SrCa₂Cu₉ (space group C2/m, No. 12)
functional: PBEsol
remark: doubtful: it relaxed to a cell whose proportions differ from the given one's by over 8%
cell volume per atom: 16 Å³ per atom